First-principles data

r2SCAN+rVV10 gives Cs4Te3S3 (space group P21) a max. AOFM for longitudinal acoustic waves of 596.09 10⁻¹⁵ s³/kg, a maximum Brillouin figure of merit n⁷p²/(ρv) of 8912 10⁻⁹ m² s/kg, a pressure dependence of the mean index of refraction d⟨n⟩/dP of 126.61 10⁻³ per GPa and a highest photoelastic stress coefficient of 127.82 per TPa.

r2SCAN+U gives YNi2InO7 (space group P4_122) a bulk modulus B_0 of 216 GPa.

r2SCAN+rVV10 gives Hf2Ta2C3Se2 (space group P-3m1) a shear modulus of 61 GPa and a Young's modulus (Y) of 152 GPa.

r2SCAN+rVV10 gives HgBi2(01-12) surface (space group P-3m1) (remark: perhaps lowered by a distortion) a surface energy of 0.44 J/m².

r2SCAN, for the best-conducting or the mean polarisation gives Hf3C2N (space group P-3m1) a photon energy at which the imaginary part of the interband dielectric function reaches 1 (highest-conductivity polarization or polarization average) of 0.58 eV.

r2SCAN+rVV10 predicts that the (10-2) surface of PbSiF6 (space group P-1) has a surface energy of 0.38 J/m².

r2SCAN gives La3Rh2As2O4 (space group I4/mmm) a net magnetization of 0.00 μ_B/atom.

r2SCAN predicts that LuFeCoSi2 (space group I-4m2) has a bulk modulus B_0 of 165 GPa.